DFT results

[r2SCAN shifted to the HSE06 gap] yttrium tin fluoride Y2SnF8 (C2/m, #12): principal refractive index at 589 nm (41° from a) = 1.72, refractive index n for 589 nm light polarised at 21° to the c axis = 1.73, refractive index n along [010] at λ = 589 nm = 1.75
[r2SCAN shifted to the HSE06 gap] brannerite-type PuTi2O6: principal refractive index at 589 nm (14° from a) = 2.25, refractive index n for 589 nm light polarised at 43° to the c axis = 2.26, refractive index n along [010] at λ = 589 nm = 2.29
[r2SCAN+rVV10 shifted to the HSE06 gap] indium gallium aluminum sulfide In2GaAlS4 (I-4, #82): refractive index for 589 nm light polarised normal to the c axis = 3.16, nc(589 nm) = 2.90
[r2SCAN+U shifted to the HSE06 gap] Cs2UI5Cl (I4mm, #107): refractive index for 589 nm light polarised normal to the c axis = 1.95, nc(589 nm) = 1.93